According to r²SCAN, the Σ73 (11 -3 4)[11-2] symmetric tilt grain boundary in bcc Mo (remark: this method missed its lab check) has a γGB of 2.168 J/m² and an excess volume per unit area of 0.26 Å.

At the r2SCAN+rVV10 level, the reaction SnCl4 → SnCl3* + Cl* (opening one of the surface's Si-Si bonds) on Cl-capped silicon (100)-(2×1) surface, one Cl on each atom of the dimers (1.18 nm² cell) (remark: this method missed its lab check on barriers; a lower path may exist; its electronic state is in doubt) shows an activation energy from the adsorbed state of 2.33 eV and an ETS relative to the separated reactants of 2.00 eV.